First-principles data

dititanium nitride (Ti₂N) in P4₂/mnm, No. 136, Mn in solid solution, rich limits from the elemental reference phases or the onset of spontaneous vacancy formation, neglecting secondary compound phases | r2SCAN meta-GGA (remark: not checked against measurements) | equilibrium activation energy of diffusion as an interstitial, from its most stable site (Ti-rich) 2.74 eV | equilibrium activation energy of diffusion as an interstitial, from its most stable site (N-rich) 4.95 eV
pentatitanium trisilicide (Ti₅Si₃) in P6₃/mcm, No. 193, Zn in solid solution, rich limits from the elemental reference phases or the onset of spontaneous vacancy formation, neglecting secondary compound phases | PBEsol on r2SCAN geometries (remark: not checked against measurements) | equilibrium activation energy of diffusion as an interstitial, from its most stable site (Ti-rich) 2.43 eV | equilibrium activation energy of diffusion as an interstitial, from its most stable site (Si-rich) 1.75 eV
nickel monosilicide (NiSi) in Pnma, No. 62, Li in solid solution, rich limits from the elemental reference phases or the onset of spontaneous vacancy formation, neglecting secondary compound phases | r2SCAN meta-GGA (remark: not checked against measurements) | equilibrium activation energy of diffusion as an interstitial, from its most stable site (Ni-rich) 3.39 eV | equilibrium activation energy of diffusion as an interstitial, from its most stable site (Si-rich) 2.45 eV
TaN in P-6m2, dissolved W, rich limits set by the pure elements or spontaneous vacancies, ignoring other compounds | PBEsol on r2SCAN geometries (remark: not checked against measurements) | equilibrium activation energy of diffusion as an interstitial, from its most stable site (Ta-rich) 14.65 eV | equilibrium activation energy of diffusion as an interstitial, from its most stable site (N-rich) 17.32 eV
tantalum heminitride (Ta₂N) in P-31m, No. 162, Ru in solid solution, rich limits from the elemental reference phases or the onset of spontaneous vacancy formation, neglecting secondary compound phases | optB86b-vdW on r2SCAN geometries (remark: not checked against measurements; a lower, disordered structure isn't counted; this route is in doubt) | equilibrium activation energy of diffusion as an interstitial, from its most stable site (Ta-rich) 5.02 eV | equilibrium activation energy of diffusion as an interstitial, from its most stable site (N-rich) 6.57 eV
W2C in P-31m, dissolved Ti, rich limits set by the pure elements or spontaneous vacancies, ignoring other compounds | optB86b-vdW on r2SCAN geometries (remark: not checked against measurements) | equilibrium activation energy of diffusion as an interstitial, from its most stable site (W-rich) 7.16 eV | equilibrium activation energy of diffusion as an interstitial, from its most stable site (C-rich) 7.24 eV
tantalum(IV) carbide (TaC) in Fm-3m, No. 225, W in solid solution, rich limits from the elemental reference phases or the onset of spontaneous vacancy formation, neglecting secondary compound phases | PBEsol on r2SCAN geometries (remark: not checked against measurements) | equilibrium activation energy of diffusion as an interstitial, from its most stable site (Ta-rich) 11.43 eV | equilibrium activation energy of diffusion as an interstitial, from its most stable site (C-rich) 11.86 eV
titanium(III) nitride (TiN) in Fm-3m, No. 225, W in solid solution, rich limits from the elemental reference phases or the onset of spontaneous vacancy formation, neglecting secondary compound phases | optB86b-vdW on r2SCAN geometries (remark: not checked against measurements) | equilibrium activation energy of diffusion as an interstitial, from its most stable site (Ti-rich) 10.12 eV | equilibrium activation energy of diffusion as an interstitial, from its most stable site (N-rich) 12.63 eV
ditantalum carbide (Ta₂C) in P-3m1, No. 164, Si in solid solution, rich limits from the elemental reference phases or the onset of spontaneous vacancy formation, neglecting secondary compound phases | RPBE on r2SCAN geometries (remark: not checked against measurements) | equilibrium activation energy of diffusion as an interstitial, from its most stable site (Ta-rich) 5.03 eV | equilibrium activation energy of diffusion as an interstitial, from its most stable site (C-rich) 5.07 eV
titanium diboride (TiB₂) in P6/mmm, No. 191, Mo in solid solution, rich limits from the elemental reference phases or the onset of spontaneous vacancy formation, neglecting secondary compound phases | r2SCAN meta-GGA (remark: not checked against measurements; may not be converged with the cell's size; this route is in doubt) | equilibrium activation energy of diffusion as an interstitial, from its most stable site (Ti-rich) 11.79 eV | equilibrium activation energy of diffusion as an interstitial, from its most stable site (B-rich) 15.15 eV
zirconium boride (ZrB₂) in P6/mmm, No. 191, Cu in solid solution, rich limits from the elemental reference phases or the onset of spontaneous vacancy formation, neglecting secondary compound phases | RPBE on r2SCAN geometries (remark: not checked against measurements; may not be converged with the cell's size; this route is in doubt) | equilibrium activation energy of diffusion as an interstitial, from its most stable site (Zr-rich) 8.06 eV | equilibrium activation energy of diffusion as an interstitial, from its most stable site (B-rich) 7.36 eV
tungsten silicide (WSi₂) in I4/mmm, No. 139, Pt in solid solution, rich limits from the elemental reference phases or the onset of spontaneous vacancy formation, neglecting secondary compound phases | r2SCAN meta-GGA (remark: not checked against measurements; may not be converged with the cell's size; this route is in doubt) | equilibrium activation energy of diffusion as an interstitial, from its most stable site (W-rich) 6.40 eV | equilibrium activation energy of diffusion as an interstitial, from its most stable site (Si-rich) 6.78 eV
dimolybdenum nitride (Mo₂N) in I4₁/amd, No. 141, W in solid solution, rich limits from the elemental reference phases or the onset of spontaneous vacancy formation, neglecting secondary compound phases | r2SCAN meta-GGA (remark: not checked against measurements; the host's order may not be its lowest; the perfect host can distort, which makes this less sure; a lower, rearranged form of the interstitial may be missing; this route is in doubt) | equilibrium activation energy of diffusion as an interstitial, from its most stable site (Mo-rich) 8.20 eV | equilibrium activation energy of diffusion as an interstitial, from its most stable site (N-rich) 8.22 eV
niobium(III) nitride (NbN) in P-6m2, No. 187, Co in solid solution, rich limits from the elemental reference phases or the onset of spontaneous vacancy formation, neglecting secondary compound phases | optB86b-vdW on r2SCAN geometries (remark: not checked against measurements) | equilibrium activation energy of diffusion as an interstitial, from its most stable site (Nb-rich) 5.87 eV | equilibrium activation energy of diffusion as an interstitial, from its most stable site (N-rich) 8.54 eV